Simulation summary

Compound; Space group; Method; Remark; Calculated energy gap [eV]
Y₄PdPSe₂; No. 10; r2SCAN; -; 0.00
Mg₂Al₂Po₅; No. 164; HSE06; -; 0.24
strontium magnesium fluoride (Sr₂Mg₃F₁₀); No. 12; HSE06; -; 9.21
Ni2InS3; P-3m1; HSE06; -; 0.00
Cu3InCr8S16; R3m; HSE06; -; 0.00
rubidium gold neptunium oxide (Rb₂AuNpO₆); No. 139; HSE06; -; 2.25
strontium tungsten oxide (SrW₈O₂₄); No. 121; HSE06; -; 0.00
palladium molybdenum oxide (Pd₂MoO₆); No. 136; HSE06; -; 0.82
thallium lead lanthanum selenide (TlPb₂LaSe₄); No. 10; HSE06; -; 1.16
MnAuI6; C2/m; HSE06; -; 0.00
potassium ruthenium fluoride (KRuF₆); No. 166; HSE06; -; 3.90
gallium tungsten molybdenum oxide (GaWMoO₆); No. 7; r2SCAN+U; -; 1.33
KUO₂(NO₃)₃; No. 15; HSE06; -; 4.79
Ni₄Mo₄O₁₇(O₂); No. 1; HSE06; -; 2.19
praseodymium samarium bromide (PrSmBr₅); No. 11; HSE06; 4f levels left out; 0.91
RbNaCa2Cl6; R3; HSE06; -; 6.70